DFT results

At the r²SCAN ΔSCF level, Ir_Si in zinc-blende SiGe [F-43m, no. 216] (an ordered alloy, charge -1, atom: Ge with 3 Si at 2.37 Å and 1 Ir at 2.38 Å, 2.4 Å from the defect) (remark: such values missed their lab check; metastable, as the same atoms form a lower defect; the ground state's spin is unsure; one k-point can split like atoms by about 0.3 eV) shows a core-level Ge 2p binding-energy shift (relative to the perfect crystal) of -0.94 eV, an initial-state part of the Ge 2p shift (relative to the perfect crystal) of -0.84 eV and a final-state (screening) part of the Ge 2p shift (relative to the perfect crystal) of -0.10 eV.
According to r²SCAN+rVV10, the band of the less bonded N-H stretch of hydrogen-bonded NH2 bonded to Hf and Si (one mode per cell) at the reacting site before the step N-HfCl3* + NH3 → N-HfCl2(NH2)* + HCl (earlier: HfCl4 binds at N-H and loses Cl as HCl) on β-Si3N4(0001) with 6.0 NH2 and 6.0 NH per nm² (1.5 nm² cell) (remark: such values missed their lab check in r2SCAN+rVV10; rough for a hydrogen-bonded group) has an anharmonic wavenumber (Morse estimate) of 3312 cm-1.
According to PBE0-D3(BJ) on r²SCAN+rVV10 geometries, the reaction Hf-O + NH3 → Hf-NH2 + H-O of one molecule with one Hf-O bond in amorphous HfAl2O5 network (one site selected for low TS energy, d(Hf–O) = 1.95 Å, ∠Hf–O–Al = 161°, attacked Hf with 6 O neighbors, leaving O with 1 Al and 1 Hf) (remark: barely checked against measurements; a learned potential made the glass; other bonds change too; probably about 0.2 eV too low, to judge by coupled cluster on molecules; the search is unsure in glasses with a metal; the attacked bond doesn't fully break; includes a lasting rearrangement of the glass) has a transition-state energy (relative to the free gas and the empty glass) of 0.81 eV.
According to DFT-r2SCAN, an O atom (neighbours In at 2.11 Å (which has 4 O), In at 2.11 Å (5 O), In at 2.24 Å (5 O); 2.19 Å from the defect) at an O vacancy with one H 3.5 Å away (charge 0; as H on metal; the missing O was bonded to 2 In, 1 Ga and 1 Zn; the metals nearest to the vacant site are Zn at 1.9 Å, In at 1.9 Å, Zn at 2.7 Å, In at 2.7 Å and In at 3.5 Å) in a-InGaZnO (In:Ga:Zn = 4:1:1) (remark: not checked against measurements; a learned potential made the glass; it may ionize in a larger cell; this form is never the stable one in HSE06) has an isotropic ¹⁷O hyperfine coupling of -55.1 MHz, a principal ¹⁷O hyperfine value (smallest in size) of -37.0 MHz, a principal ¹⁷O hyperfine value (middle in size) of -37.4 MHz and a principal ¹⁷O hyperfine value (largest in size) of -91.0 MHz.
According to DD-r²SCAN, N_i in 2H-AlN (spin-polarized, total moment 2 μB at charge state +1 and 1 μB at charge state 0) has a mass-weighted displacement ΔQ between the charge states (+1/0) of 2.06 amu^½ Å and a largest displacement of an atom between the charge states (+1/0) of 0.37 Å.
At the DFT-r2SCAN level, a Zn atom (bonded to 4 O at 1.92 to 2.07 Å) (the lower in coupling of 2 such) in amorphous Ga-Zn oxide (Ga:Zn = 1:1) (defect-free, quenched sample 6) (remark: such values missed their lab check; a learned potential made the glass) shows a quadrupole coupling C_Q of ⁶⁷Zn of -21.1 MHz and a field-gradient asymmetry η of 0.59.
According to r²SCAN molecular dynamics, one impact of a neutral 15 eV Ar atom on free-standing SLG (incident along the normal, aimed at a point 0.1 Å from the highest C atom, on a line that passes 0.10 Å from C at the top and 1.36 Å from C at the top, slab at 0 K, depths below the host's highest atom, negative above it) (remark: one trajectory, not a mean) has a kinetic energy of the slab (at 1.3 fs) of 0.00 eV, a kinetic energy of the slab (at 8.9 fs) of 0.00 eV, a kinetic energy of the slab (at 16.8 fs) of 0.10 eV, a kinetic energy of the slab (at 28.6 fs) of 3.34 eV, a kinetic energy of the slab (at 70.2 fs) of 7.77 eV and a kinetic energy of the slab (at 98.8 fs) of 7.42 eV.
According to DFT-HSE06, the Ga_Zr-C_O complex in monoclinic ZrO2 [P21/c, no. 14] (charge 0, spin 1/2, on the O site with 3 Zr at a mean 2.09 Å, about C1 symmetry, nucleus: C with 1 O at 1.43 Å, 1 Ga at 1.92 Å and 2 Zr at 2.21 to 2.76 Å, part of the defect and with the most spin) (remark: this charge is never the stable one) has an isotropic ¹³C hyperfine coupling a of 99.7 MHz, an axial ¹³C hyperfine coupling b (A∥ = a + 2b) of 66.7 MHz, a net spin on the atom (in its Voronoi cell) of 0.726 electrons, a net s spin on the atom (in its PAW sphere) of 0.026 electrons and a net p spin on the atom (in its PAW sphere) of 0.362 electrons.
At the LAK on r²SCAN geometries level, a Zn atom (bonded to 4 O; to 5 O without the defect; 2.26 Å from the defect) at an O vacancy holding one H (charge +1; as H on metal; the missing O was bonded to 2 Ga and 1 Zn; nearest metals Ga at 1.9 Å, Ga at 1.9 Å, Zn at 2.3 Å, Zn at 3.6 Å and Zn at 3.7 Å) in a-InGaZnO (In:Ga:Zn = 1:4:1) (remark: such values missed their lab check; a learned potential made the glass) shows a quadrupole coupling C_Q of ⁶⁷Zn of 23.8 MHz.
According to RPBE//r²SCAN+rVV10, initially clean Ag(100) after adsorption of 9.0 O atoms per nm² (1.33 nm² surface cell) (remark: a rebuilt layer, which a real surface needn't reach; r2SCAN+rVV10 missed its lab check on level shifts) has a work function of 5.12 eV and a change in work function from the unmodified surface of 1.07 eV.
According to r²SCAN+rVV10, the reaction H* + H* → H2(g) (recombinative desorption) at two bonded surface atoms (Ga-H and As-H) on otherwise bare GaAs(110) with its in-plane lattice constants changed by +3.0% (1.44 nm² surface cell) has a zero-point correction to the activation barrier of -0.08 eV and a zero-point correction to the reaction energy (to the separated products) of -0.12 eV.
At the DFT-PBEsol level, Sn diffusion along the coincidence interface of Cu(111) with bcc Ta(110) (commensurate 14:10 supercell, rotated 10.2°, with Ta strained 3.1%/-2.7%) (remark: the same calculation in r2SCAN missed its lab check; an idealized interface) shows an energy of the substitutional Sn above the most stable state of Sn there of 0.00 eV and an energy of the pair of substitutional Sn and a vacancy on Cu sites above the most stable state of Sn there of 0.35 eV.